Simulation summary

H/Si(110) at 1 ML coverage (one H atop each surface Si), gain peak (mostly the Si-H stretch of SiH bonded to three Si) in the infrared difference spectrum (after less before, reacting groups only, field normal to the surface, 20 cm-1 line width) of the step Si-H* + MoO2Cl2 → Si-MoO2Cl* + HCl, 1.3 nm² per periodic cell; r2SCAN+rVV10 (remark: not checked against measurements; this method's intensities are noisy on Si and Ge, and weak ones by twofold or more; the product may have lower forms); IR intensity increase ΔI per cell, as one line of the same peak height 8.5 km/mol
SiO₂(101) (α-cristobalite, 4.9 single silanols/nm²), gain peak (mostly the antisymmetric C-H stretch of CH3 bonded to O) in the infrared difference spectrum (after less before, reacting groups only, field normal to the surface, 20 cm-1 line width) of the step O-H* + Hf(MeCp)2Me(OMe) → O-Hf(MeCp)2(OMe)* + CH4, 1.6 nm² per periodic cell; r2SCAN+rVV10 (remark: not checked against measurements; the product may have lower forms); IR intensity increase ΔI per cell, as one line of the same peak height 4.7 km/mol
β-Si3N4(0001) with 6.0 NH2 and 6.0 NH per nm², gain peak (mostly the symmetric N-H stretch of weakly hydrogen-bonded NH2 bonded to Si) in the infrared difference spectrum (after less before, reacting groups only, field normal to the surface, 20 cm-1 line width) of the step N-H* + SiMe2(NMe2)2 → N-SiMe2(NMe2)* + HNMe2, 1.5 nm² cell; r2SCAN+rVV10 (remark: not checked against measurements; the product may have lower forms); IR intensity increase ΔI per cell, as one line of the same peak height 31 km/mol